Computed values

1. gaseous GeI4, name: germanium tetraiodide: CCSD(T)//ωB97X-D3(BJ) (remark: not checked against measurements; probably a little low, as the bonds to iodine come out too short) vertical electron affinity 1.69 eV, anion vertical detachment energy 2.82 eV
2. product adduct of Si(OH)(OSiH3)3 and CH3OC(CH3)O resulting from the gas-phase reaction between CH3C(O)OH and Si(OCH3)(OSiH3)3, singlet; second reactant: a molecular model of a methoxy group; surface modeled: silica: ωB97M-V//ωB97X-D3(BJ) (remark: not checked against measurements) enthalpy at 298 K relative to the separated reactants -51.3 kJ/mol
3. Heusler LiAg2In: PBEsol (remark: not checked against measurements) ballistic conductance per area (across the (001) plane) 0.817 ×10¹⁵ S/m², ballistic conductance per area (across the (110) plane) 0.787 ×10¹⁵ S/m², ballistic conductance per area (across the (111) plane) 0.812 ×10¹⁵ S/m², ballistic conductance per area (mean over all planes) 0.804 ×10¹⁵ S/m²
4. tetragonal (P42/nmc) Hf0.5Zr0.5O2 with Y on 12.5% of the cation sites, Ce on 6.25% of the cation sites and compensating vacancies on 3.12% of the O sites, stress-free, one quasi-random Hf13Zr13Y4Ce2O62 cell: r2SCAN (remark: not checked against measurements; the tetragonal cell is distorted, and is tetragonal only on average; nearer to cubic than to tetragonal) mean optical permittivity 4.91
5. SiH2CH3* → SiHCH3* + H* on the Si-terminated tetragonal MoSi2(112) surface: harmonic transition-state theory on optB88-vdW//rev-vdW-DF2 (remark: the same calculation in rev-vdW-DF2 missed its lab check on barriers; the saddle has no imaginary mode on a rigid slab) log10 of the forward rate constant in s⁻¹ (200 °C) 7.6, log10 of the forward rate constant in s⁻¹ (300 °C) 8.2, log10 of the forward rate constant in s⁻¹ (400 °C) 8.7, log10 of the backward rate constant in s⁻¹ (300 °C, per site at unit coverages) 6.7
6. H-covered Si(110), reaction GeH4(g) + H* → GeH3* + H2(g) (exchange with a surface group; the molecule's Ge atom gives one of its own H atoms to the leaving group, and takes the surface's) at a surface Si atom, 1.25 nm² cell: RPBE//r2SCAN+rVV10 (remark: not checked against measurements) adsorption energy before reaction (negative if bound) 0.09 eV, reaction energy (from the separated reactants to the separated products) 0.09 eV, reaction energy (from the separated reactants to the adsorbed products, before desorption) 0.11 eV, desorption energy of the gaseous product -0.01 eV
7. gas-phase bond fission of NiHI yielding NiI + H: ωB97M-V//ωB97X-D3(BJ) (remark: not checked against measurements) bond dissociation energy at 0 K 2.12 eV
8. gaseous W(NH3)⁻, sextet, in loosely held pieces, anion of: amminetungsten: ωB97X-D3(BJ) W-N distance 3.668 Å
9. gas-phase reaction PtMe2(PMe3)2 → PtMe2(PMe3) + PMe3: a collision-limit estimate on CCSD(T)//PBE0-D3(BJ) (remark: not checked against measurements) log10 of an upper bound on the high-pressure rate constant in s⁻¹ (200 °C) -0.4, log10 of an upper bound on the high-pressure rate constant in s⁻¹ (300 °C) 3.1, log10 of an upper bound on the high-pressure rate constant in s⁻¹ (400 °C) 5.6
10. zinc-blende gallium(III) phosphide in F-43m, no. 216, N_i center, in the most stable geometry along its diffusion pathway: r2SCAN (remark: not checked against measurements) relaxation volume (charge -1, Fermi level at the valence band top) 10.2 Å³, relaxation volume (charge -1, Fermi level at the conduction band bottom) 13.3 Å³
11. monoclinic hafnia, (V_O + V_O) complex, most stable geometry for each charge state: HSE06 (remark: its two charges lie on unlike sites or axes; not checked against measurements) transition level above valence band (+1/0) 4.13 eV, pressure coefficient of the transition level's height above the valence band (+1/0) 4 meV/GPa, pressure coefficient of the transition level's depth below the conduction band (+1/0) -4 meV/GPa
12. SiH3I* → SiH2I* + H* on Ni/Si-terminated NiSi(111): rev-vdW-DF2 (remark: DFT didn't follow the whole path) Si-H distance in the transition state (breaking bond) 2.35 Å, magnitude of the transition state's imaginary frequency (rigid slab) 596 cm-1, net Bader charge on the adsorbate in the transition state -0.40 e, zero-point correction to the forward barrier -0.08 eV
13. gaseous CuCp(OH), name: (cyclopentadienyl)(hydroxo)copper: B2GP-PLYP-D3(BJ)//ωB97X-D3(BJ) (remark: not checked against measurements; the double hybrid and the other functionals disagree; an electronic state is unsure) anion vertical detachment energy (the anion is rearranged) 3.92 eV
14. Mo(111) slab with a SiF adsorbate layer, in-plane cell area 1.2 nm²: r2SCAN+rVV10//rev-vdW-DF2 mean formation energy per adsorbate (0.8 per nm², against HF(g), SiH4(g) and H2(g)) -3.10 eV, mean formation energy per adsorbate (2.5 per nm², against HF(g), SiH4(g) and H2(g)) -3.11 eV, mean formation energy per adsorbate (5.8 per nm², against HF(g), SiH4(g) and H2(g)) -3.10 eV, mean formation energy per adsorbate (8.3 per nm², against HF(g), SiH4(g) and H2(g)) -2.98 eV, mean formation energy per adsorbate (10.0 per nm², against HF(g), SiH4(g) and H2(g)) -2.79 eV, mean formation energy per adsorbate (11.6 per nm², against HF(g), SiH4(g) and H2(g)) -2.64 eV
15. gas-phase dissociative electron attachment e⁻ + Cu(acac)(NCMe) → Cu(acac)⁻ + MeCN, NCMe: acetonitrile, acac: acetylacetonato: B2GP-PLYP-D3(BJ)//ωB97X-D3(BJ) (remark: not checked against measurements) thermochemical threshold energy at 0 K 0.98 eV
16. clean NiAl(110) slab, intact adsorbed H2Se, coverage 1.08 × 10¹⁴ cm⁻²: r2SCAN on r2SCAN+rVV10 geometries (remark: at best metastable, as a reacted form is lower) work function with the adsorbate 4.14 eV
17. rutile titania in P4_2/mnm, no. 136, Zn_i center, at the chemical-potential limit giving the lowest formation energy, Δμ(Zn) = 0 eV (elemental reference): r2SCAN with HSE06 band edges + a polaron self-interaction correction (remark: a lower state may be missing; not checked against measurements) formation energy with Fermi level at valence band top (charge +1) -0.99 eV
18. isolated neutral Xe–Re atom pair, lowest electronic state found, relative to the separated-atom limit: scalar-relativistic MP2 (remark: not checked against measurements) interaction energy (1.1 Å apart) 216.5 eV
19. reaction Ru(chd)* → Ru* + chd* on Ru(10-15), chd: 1,3-cyclohexadiene: r2SCAN+rVV10//rev-vdW-DF2 (remark: the same calculation in rev-vdW-DF2 missed its lab check) activation barrier from the adsorbed reactant 0.64 eV
20. TiCl3 adsorbed on Si-terminated C54-TiSi2(111): rev-vdW-DF2 (remark: this method missed its lab check) adsorption energy (negative if bound) -1.95 eV, formation energy (against Ti(s), HCl(g) and H2(g)) -4.63 eV
21. SiMe3(NHSiMe3) adsorbed on dried amorphous SiO2, with strained, exposed Si and 1.4 free OH per nm², coverage 0.69 per nm², intact: RPBE-D3//r2SCAN+rVV10 (remark: the same calculation in r2SCAN+rVV10 missed its lab check; one small patch, and a learned potential made the glass; the surface is metastable, as it has a lower form) adsorption energy (negative if bound) -1.62 eV
22. an isolated pair of neutral Al and Ge atoms, lowest electronic state found, relative to the separate atoms: scalar-relativistic CCSD(T) (remark: not checked against measurements) interaction energy (1.8 Å apart) 1.086 eV, interaction energy (2 Å apart) -0.969 eV, interaction energy (2.2 Å apart) -1.997 eV
23. unimolecular decomposition SF4Cl⁻ → F⁻ + SF3Cl in vacuum: ωB97M-V//ωB97X-D3(BJ) (remark: not checked against measurements) dissociation energy at 0 K 2.87 eV
24. gas-phase dissociative electron attachment e⁻ + Ru(cod)(CO)3 → Ru(cod)(CO)2⁻ + CO, cod: 1,5-cyclooctadiene: ωB97M-V//ωB97X-D3(BJ) (remark: not checked against measurements) thermochemical threshold energy at 0 K 0.32 eV
25. rutile MgF2 in P42/mnm, O on F's site: HSE06 (remark: the carriers may be the host's own; a charge may not be stable; the host's gap may be too narrow; not checked against measurements) transition level above valence band (+1/0) 1.36 eV, transition level below conduction band (+1/0) 8.10 eV
26. bare Cu(111), surface Cu atom (bonded to 9 Cu, and to Si of the adsorbate; level with the adsorbate-free surface's top heavy atom; Cu-Cu 2.47 to 2.57 Å, Cu-adsorbate Si 2.27 Å) beside reacted SiHCl3 (split into Cl2HSi (on Cu) and Cl (on Cu)), coverage 1.14 per nm²: r2SCAN ΔSCF on r2SCAN+rVV10 geometries (remark: its lab check passed, but had no case like this; other products may be lower) core-level Cu 2p3/2 binding energy (from the Fermi level, calibrated to one measured line) 933.11 eV, core-level Cu 2p3/2 binding-energy shift (relative to the substrate's own line) 0.31 eV, initial-state part of the Cu 2p3/2 shift (relative to the substrate's own line) 0.44 eV, final-state (screening) part of the Cu 2p3/2 shift (relative to the substrate's own line) -0.13 eV
27. melt-quenched amorphous InGaZnO4 (quench rate 270 K/ps), O atom (neighbours Ga at 1.88 Å (which has 4 O), In at 2.18 Å (6 O), In at 2.26 Å (5 O), In at 2.29 Å (5 O); 2.72 Å from the defect) at an O vacancy (charge 0; the missing O was bonded to 2 In and 2 Zn; nearest metals Zn at 1.5 Å, Zn at 1.9 Å, In at 1.9 Å, In at 2.4 Å and Ga at 3.5 Å): LAK with a full core hole on r2SCAN geometries (remark: such values missed their lab check; a learned potential made the glass) shift of the onset of the O K-edge absorption (relative to the same atom without the defect) -0.44 eV, shift of the centroid of the O K-edge absorption (relative to the same atom without the defect) -0.07 eV
28. Ag in place of one Co atom 1.9 Å below the ferromagnetic Co(0001) surface: BEEF-vdW on rescaled rev-vdW-DF2 geometries (remark: the same calculation in rev-vdW-DF2 missed its lab check on pure metals) substitution energy (Ag taken from solid Ag, Co returned to ferromagnetic solid Co) 1.83 eV, segregation energy (from the like site 4.0 Å deep, negative if this site is favored) 0.14 eV
29. amorphous InGaZnO_x (In/Ga/Zn molar ratio 4/2/3), Ga atom (bonded to 5 O; 3.82 Å from the defect) at an O vacancy holding one H (charge +1; as H on metal; the missing O was bonded to 2 In and 1 Ga; nearest metals Ga at 1.6 Å, In at 2.1 Å, In at 2.9 Å, In at 3.1 Å and Ga at 3.2 Å): HSE06 on r2SCAN geometries (remark: such values missed their lab check; a learned potential made the glass) quadrupole coupling C_Q of ⁷¹Ga -19.9 MHz
30. Sn-doped 3C-SiC (F-43m) with 3.12% of the Si sites substituted (1.5×10²¹ cm⁻³), periodic dopants in charge state q = 0, undoped lattice parameters from r2SCAN, w/o SOC: r2SCAN (remark: the same calculation in HSE06 missed its lab check) calculated change in the band gap on doping (between the host-like band edges) -0.003 eV
31. the aqueous cleavage of the Zn-O bond of Zn(OH)(H2O)2-OSn(OH)3 (a cluster model of an oxide of In, Ga, Zn or Sn, such as IGZO or ITO) by HF, 3 further explicit waters, etchant at 1 mol/L, a path on which the metal first binds the new group: r2SCAN-D4/SMD//B3LYP-D4 (remark: this method missed its lab check; the change with temperature is unreliable; the metal has fewer neighbors than in many solids, so may react far more easily than its film; the metal may hold too few waters; ωB97M-V's barriers on metals are below measured ones; forms with a further bridge, which can be much lower, were left out) log10 of the Eyring rate per bond in s⁻¹ (80 °C, 1 mol/L of etchant) 6.3
32. isolated neutral Li–V atom pair, lowest-lying state found, central collision (b = 0), energy in the centre-of-mass frame: scalar-relativistic CCSD(T) (remark: not checked against measurements) distance of closest approach (at 3 eV) 1.465 Å, distance of closest approach (at 10 eV) 1.129 Å, distance of closest approach (at 30 eV) 0.879 Å, distance of closest approach (at 100 eV) 0.621 Å, distance of closest approach (at 300 eV) 0.4173 Å, distance of closest approach (at 1000 eV) 0.2555 Å